Computed values

r2SCAN meta-GGA run on La3SbO7 (Cmcm), (001) surface finished: surface energy = 1.18 J/m2